When Sn (#12) is calculated with DFT-r2SCAN (remark: without LO-TO splitting), the top optical phonon is 201 cm-1. Measurements on Sn (β-Sn, I41/amd) find a highest zone-centre phonon of 126.6 cm⁻¹ (Γ5 mode, zero-pressure value of fit to pressure data, Raman spectroscopy).
We ran DFT-PBEsol on NaAlSe2 (#122) (remark: without LO-TO splitting) and found that its top optical phonon is 377 cm-1.
We ran MACE-MPA-0 (machine-learned potential) on Sr2HfPtO6 (#225) (remark: without LO-TO splitting) and found that its top optical phonon is 753 cm-1.
We ran PET-OMat-S (machine-learned potential) on Mo5CrN6 (#12) (remark: without LO-TO splitting) and found that its top optical phonon is 605 cm-1.
We ran PET-OMat-S (machine-learned potential) on CoAu3Al4 (P-3m1) (remark: without LO-TO splitting) and found that its top optical phonon is 277 cm-1.
We ran MACE-MPA-0 (machine-learned potential) on Y6IrO12 (#148) (remark: without LO-TO splitting) and found that its top optical phonon is 626 cm-1.
When PbCoS2 (#129) is calculated with PET-OMat-S (machine-learned potential) (remark: without LO-TO splitting), the top optical phonon is 320 cm-1.
When CsNaGeF6 (#149) is calculated with PET-MAD-S 1.6 (machine-learned potential) (remark: without LO-TO splitting), the top optical phonon is 593 cm-1.
When Ba2Zn7Al (P-4m2) is calculated with PET-OMat-S (machine-learned potential) (remark: without LO-TO splitting), the top optical phonon is 217 cm-1.
We ran MACE-MPA-0 (machine-learned potential) on Sc4AuCu2Ga (R-3m) (remark: without LO-TO splitting) and found that its top optical phonon is 184 cm-1.
When Fe7InN2 (Fm-3m) is calculated with DFT-PBEsol (remark: without LO-TO splitting), the top optical phonon is 665 cm-1.
When Co3CuSe4S4 (#12) is calculated with rVV10 (remark: without LO-TO splitting), the top optical phonon is 337 cm-1.
When BiSb2Te4 (#166) is calculated with rVV10 (remark: without LO-TO splitting), the top optical phonon is 127 cm-1.
We ran DFT-PBEsol on WTlCl6 (#216) (remark: without LO-TO splitting) and found that its top optical phonon is 381 cm-1.
When Ga3In4BN8 (P3m1) is calculated with PET-OMat-S (machine-learned potential) (remark: without LO-TO splitting), the top optical phonon is 1107 cm-1.
When La2Fe3ZnSb4 (#115) is calculated with MACE-MPA-0 (machine-learned potential) (remark: without LO-TO splitting), the top optical phonon is 227 cm-1.